B20 RuGe(001) surface, 12.2 Å thick film by GGA-PBE => E_surf 1.6 J/m2
ZrTiSi2 (Pmn21), (100) surface, 7.5 Å film by PET-OMat-S (machine-learned potential) => E_surf 1.8 J/m2
ZrWGe2Si2(010) surface (Amm2, no. 38), 4.8 Å thick film by GGA-PBE => E_surf 1.3 J/m2
L11 PtCu(10-10) surface, 5.4 Å thick film by CHGNet 0.3.0 (machine-learned potential) => E_surf 1.2 J/m2
MoGeSi(100) surface (I4mm, no. 107), 6.6 Å thick film by GGA-PBE => E_surf 2.2 J/m2
Mg2SSe(11-20) surface (P3m1, no. 156), 10.4 Å thick film by GGA-PBEsol (remark: doubtful: it includes the strain energy of another functional's geometry) => E_surf 0.5 J/m2
HfTiSi4(110) surface (F222, no. 22), 8.4 Å thick film by r²SCAN (remark: doubtful: it includes the strain energy of another functional's geometry) => E_surf 2.2 J/m2
zinc-blende AlP(110) surface (F-43m, no. 216), 5.8 Å thick film by GGA-PBE (remark: doubtful: it includes the strain energy of another functional's geometry) => E_surf 1.0 J/m2
CuO(101) surface (P42/mmc, no. 131), 7.7 Å thick film by RPBE (remark: doubtful: it includes the strain energy of another functional's geometry) => E_surf 0.4 J/m2
Mg2Cd2Se3Te(11-20) surface (P3m1, no. 156), 11.0 Å thick film by r2SCAN+D3(BJ) (remark: doubtful: it includes the strain energy of another functional's geometry) => E_surf 0.4 J/m2
Cu3Al (P21/m), (010) surface, 5.4 Å film by r²SCAN (remark: doubtful: it includes the strain energy of another functional's geometry) => E_surf 1.7 J/m2
Ca2Zn2S3Se(11-20) surface (P3m1, no. 156), 6.3 Å thick film by CHGNet 0.3.0 (machine-learned potential) => E_surf 0.3 J/m2
PdSb2(001) surface (C2/c, no. 15), 15.0 Å thick film by LDA (remark: doubtful: it includes the strain energy of another functional's geometry) => E_surf 0.9 J/m2
ScTaC2(11-20) surface (R-3m, no. 166), 9.5 Å thick film by PET-OMAD-S (machine-learned potential) => E_surf 3.3 J/m2
Ag3Sb(100) surface (Pmmn, no. 59), 9.6 Å thick film by GGA-PBE (remark: doubtful: it includes the strain energy of another functional's geometry) => E_surf 0.4 J/m2
TiNbSi2 (Immm), (010) surface, 8.9 Å film by PET-OMat-S (machine-learned potential) => E_surf 1.1 J/m2